Task: estimate the PBEsol ΔSCF on r²SCAN+rVV10 geometries result for a C atom (bonded to 3 H and N; one of 8 alike) of intact adsorbed Sn(NMe2)4 on clean (10-10) surface of GaN (at a coverage of 1.01/nm²) (remark: its lab check passed, but had no case like this).
Answer: core-level C 1s binding energy (from the vacuum level of the adsorbate-free surface, calibrated to one measured line) 290.81 eV

Task: estimate the r²SCAN ΔSCF on r²SCAN+rVV10 geometries result for a C atom (in C2H5Al; bonded to 2 H, C and Al) of the adsorbed product of the step O-H* + O-AlEt2* → (O)2AlEt* + C2H6 (earlier: AlEt3 monomer binds at O-H and loses Et as C2H6) on amorphous InGaZnO4 with 6.9 OH groups/nm² (at a coverage of 0.86/nm²) (remark: its lab check passed, but had no case like this; one small patch, and a learned potential made the glass; the surface is metastable, as it has a lower form; the product may have lower forms).
Answer: core-level C 1s binding energy (from the vacuum level of the adsorbate-free surface, calibrated to one measured line) 287.73 eV

Task: estimate the PBEsol ΔSCF on r²SCAN+rVV10 geometries result for a C atom (in a molecule with no bond to the surface; bonded to N and 2 C; C-N 1.38 Å, C-C 1.40 to 1.41 Å) of intact adsorbed benzotriazole on Ru(0001), with a full layer of H in fcc hollows (coverage 0.99 per nm²) (remark: its lab check passed, but had no case like this; a charge-transfer final state, so the main line may lie higher).
Answer: core-level C 1s binding energy (from the Fermi level, calibrated to one measured line) 285.08 eV

Q: What does r²SCAN ΔSCF on r²SCAN+rVV10 geometries give for a C atom (bonded to 2 H and 2 C; one of 2 alike) of intact adsorbed BuPO3H2 on hydroxylated anatase TiO2(001), with 4.7 terminal OH per nm² (coverage 0.78 per nm²) (remark: its lab check passed, but had no case like this; the real surface's full reconstruction is left out)?
A: The core-level C 1s binding energy (from the vacuum level of the adsorbate-free surface, calibrated to one measured line) is 290.47 eV.